First-principles data

Formula & Symmetry & Method & Result \\
\hline
RbBaPaSe4 & I4mm & r²SCAN+rVV10 & number of 4p electrons per rubidium atom in filled states 6.0; occupied Rb 4p band center relative to the valence band maximum -10.43 eV; number of 5p electrons per barium atom in filled states 6.0; occupied Ba 5p band center relative to the valence band maximum -13.22 eV; number of 6d electrons per protactinium atom in filled states 2.9; number of 5f electrons per protactinium atom in filled states 1.7 \\
Mg3Pd4Al2 & P-3m1 & DFT-r2SCAN & number of 4d electrons per palladium atom in filled states 9.5; palladium 4d band centre (filled states only, Fermi level at zero) -3.60 eV; number of 3p electrons per aluminum atom in filled states 2.7; aluminum 3p band centre (filled states only, Fermi level at zero) -3.39 eV \\